Formula	Case	Theory	Remark	Effective coordination number of Bi	Largest displacement of Bi from its ideal site [Å]	Largest displacement of O from its ideal site [Å]	Largest displacement of F from its ideal site [Å]
anatase-phase TiO2 with 1 Ti replaced by Bi and 1 O replaced by F in a cell of 16 formula units	lowest-energy config. found, stress σ = 0, s.g. P1	r²SCAN+rVV10	not checked against measurements; functionals give different space groups	5.8	0.04	0.52	0.75